With r²SCAN+rVV10, we obtain for Ni2SbSe3 [R-3m] a D(E_F) of 0.46 per eV per atom. With r²SCAN+rVV10, we obtain for vanadium tungsten antimonide (VWSb) [I4/mmm] a D(E_F) of 0.39 per eV per atom. With r2SCAN, we obtain for LaPd7Zn5 [Imm2] a D(E_F) of 0.31 per eV per atom. With r2SCAN, we obtain for copper zinc oxide (Cu2ZnO4) [R3m] a D(E_F) of 0.43 per eV per atom. Calculations on SrLaCu2Si2 [P-3m1] with r2SCAN yield a D(E_F) of 0.30 per eV per atom. Calculations on Mo3B2 [P4/mbm] with r2SCAN yield a D(E_F) of 0.47 per eV per atom. With r2SCAN, we obtain for intermetallic Y4ScAg5 [P4/mmm] a D(E_F) of 0.59 per eV per atom. Calculations on Y8AuGe3Te4 [R-3m] with r²SCAN+rVV10 yield a D(E_F) of 0.46 per eV per atom. With r2SCAN, we obtain for intermetallic Y2Cu3AuAl4 [P-4m2] a D(E_F) of 0.43 per eV per atom. With r²SCAN+rVV10, we obtain for rubidium gadolinium copper telluride (RbGdCuTe3) [Cmcm] a D(E_F) of 0.66 per eV per atom. With r²SCAN+U, we obtain for bismuth cobalt palladium oxide (Bi2CoPd3O8) [P-1] a D(E_F) of 0.20 per eV per atom. Calculations on calcium yttrium manganese sulfide (Ca3Y3MnS8) [R-3m] with r2SCAN yield a D(E_F) of 0.20 per eV per atom.